DFT results

Q: What does r2SCAN meta-GGA give for a (1 1 0)-oriented surface of MnFe4Ni5 (space group P4/m) (film thickness 11.7 Å)?
A: The work function is 4.13 eV.

Task: estimate the DFT-LDA result for BaPtZn3 (space group I4mm) (remark: doubtful: it includes the strain energy of another functional's geometry).
Answer: formation energy -0.33 eV per atom

Task: estimate the r2SCAN+D3(BJ) result for SnPtS2Se2 (space group Cm).
Answer: volume 22.6 Å³ per atom

Q: What does MS1 give for Hf4FeGa (space group P4/mcc) (remark: doubtful: it includes the strain energy of another functional's geometry)?
A: The formation energy is -0.29 eV per atom.

Q: What does SevenNet-l3i5 (machine-learned potential) give for Rh substituting for Pt in PtS (space group P42/mmc) (1 in 16)?
A: The substitution energy is -0.12 eV.

Task: estimate the PBEsol+D3 result for barium pyroselenite (space group C2/c) (remark: doubtful).
Answer: mean electron effective mass 1.27 electron masses

Q: What does HSE06 hybrid DFT give for the Na(Nb) defect in A15 Nb3Ir (1 in every 24 substituted)?
A: The density of states within about 0.4 eV of the Fermi level is 0.450 states/eV per atom.

Q: What does HSE06 hybrid DFT give for a (0 0 1)-oriented surface of Cs3H2F (space group Immm) (film thickness 19.6 Å)?
A: The surface energy is 0.21 J/m².